| Crystal | System | Functional | Remark | log10(k/s⁻¹) from the adsorbed state at 250 °C |
|---|---|---|---|---|
| amorphous HfO2 with adsorbed O-MoH(C5H5)2* (OH density 6.7 per nm²) from the reaction of molybdenocene dihydride with O-H* that releases H2 | reaction MoH(C5H5)2* + H2 → MoH2(C5H5)* + CpH, surface cell area 1.19 nm², p = 10 Pa | transition-state theory on optB88-vdW//r2SCAN+rVV10 | not checked against measurements; a lower path may exist; one patch of a glass that a learned potential made; the reference surface relaxed to a lower form; with estimated vibrations | -4.1 |